Fe3TbB2 (space group P6/mmm, hexagonal) by DFT-r2SCAN => ρ_calc 8.18 g cm⁻³, decomposition energy (negative if stable) 86 meV per atom, density of states at the Fermi energy 0.45 per eV per atom
orthorhombic InLiS2 by r²SCAN+rVV10 => ρ_calc 3.42 g cm⁻³, decomposition energy (negative if stable) -47 meV per atom, crystal binding energy relative to isolated atoms 3.73 eV atom⁻¹; vs lab value: density = 3.44 g/cm³ (single crystal, annealed, rose-coloured)
Ir4Sc5Si10 (space group P4/mbm, tetragonal) by DFT-r2SCAN => ρ_calc 6.80 g cm⁻³, decomposition energy (negative if stable) -10 meV per atom, crystal binding energy relative to isolated atoms 5.91 eV atom⁻¹, density of states at the Fermi energy 0.37 per eV per atom
Sn2PtNiCe2 (space group Pmc21, orthorhombic) by DFT-r2SCAN => ρ_calc 9.44 g cm⁻³, decomposition energy (negative if stable) 30 meV per atom, crystal binding energy relative to isolated atoms 5.00 eV atom⁻¹, density of states at the Fermi energy 0.93 per eV per atom
murdochite-type MnNi6O8 by r²SCAN+U => ρ_calc 6.14 g cm⁻³, decomposition energy (negative if stable) 1 meV per atom
MnCdBi2O6 (space group C2/c, monoclinic) by r²SCAN+U => ρ_calc 8.74 g cm⁻³, decomposition energy (negative if stable) 16 meV per atom
NbCu2KSe4 (space group Ama2, orthorhombic) by DFT-r2SCAN => ρ_calc 4.56 g cm⁻³, decomposition energy (negative if stable) -2 meV per atom, crystal binding energy relative to isolated atoms 4.02 eV atom⁻¹
Cu2B2Te3Se (space group C2, monoclinic) by DFT-r2SCAN => ρ_calc 6.21 g cm⁻³, decomposition energy (negative if stable) 172 meV per atom, crystal binding energy relative to isolated atoms 3.64 eV atom⁻¹
InMg2CuS4 (space group Pmn21, orthorhombic) by DFT-r2SCAN => ρ_calc 3.35 g cm⁻³, decomposition energy (negative if stable) 28 meV per atom, crystal binding energy relative to isolated atoms 3.82 eV atom⁻¹
Ti3N (space group R-3c) by DFT-r2SCAN => ρ_calc 4.75 g cm⁻³, decomposition energy (negative if stable) 27 meV per atom, crystal binding energy relative to isolated atoms 5.78 eV atom⁻¹, density of states at the Fermi energy 0.75 per eV per atom
BiSr2RbO5 (space group Immm, orthorhombic) by DFT-r2SCAN => ρ_calc 5.88 g cm⁻³, decomposition energy (negative if stable) -25 meV per atom, crystal binding energy relative to isolated atoms 4.41 eV atom⁻¹
YCo9Si4 (space group I4/mcm) by DFT-r2SCAN => ρ_calc 7.20 g cm⁻³, decomposition energy (negative if stable) 9 meV per atom, crystal binding energy relative to isolated atoms 5.07 eV atom⁻¹, density of states at the Fermi energy 0.33 per eV per atom
Sn2TlSe3 (space group Immm, orthorhombic) by r²SCAN+rVV10 => ρ_calc 6.99 g cm⁻³, decomposition energy (negative if stable) 49 meV per atom, crystal binding energy relative to isolated atoms 3.33 eV atom⁻¹, density of states at the Fermi energy 0.39 per eV per atom
Rb3Tl3Bi2 (space group Cmcm) by DFT-r2SCAN => ρ_calc 6.47 g cm⁻³, decomposition energy (negative if stable) 6 meV per atom, crystal binding energy relative to isolated atoms 1.97 eV atom⁻¹, density of states at the Fermi energy 0.20 per eV per atom
InAsTe3 (space group P21/m, monoclinic) by r²SCAN+rVV10 => ρ_calc 6.30 g cm⁻³, decomposition energy (negative if stable) 25 meV per atom, crystal binding energy relative to isolated atoms 2.82 eV atom⁻¹
SnIn2Te (space group I-42d, tetragonal) by r²SCAN+rVV10 => ρ_calc 5.51 g cm⁻³, decomposition energy (negative if stable) 21 meV per atom, crystal binding energy relative to isolated atoms 3.02 eV atom⁻¹